ordered In₀.₄Ga₀.₂Al₀.₄P (112̄0) (space group R3m, No. 160), 6.0 Å thick film
functional: PET-OMat-S (machine-learned potential)
surface energy: 0.72 J/m²

ferrite (Fe), (001) slab, 5.7 Å thick film
functional: EAM (force field)
surface energy: 1.69 J/m²
measured: Fe (Im-3m): mean surface energy 2 J/m² (rounded value)

InN (112̄0), 3.5 Å thick film
functional: vdW-DF-cx
remark: doubtful: it includes the strain energy of another functional's geometry
surface energy: 1.39 J/m²

MnNiAl₂ (110) (space group P4/mmm, No. 123), 5.9 Å thick film
functional: SevenNet-l3i5 (machine-learned potential)
surface energy: 1.63 J/m²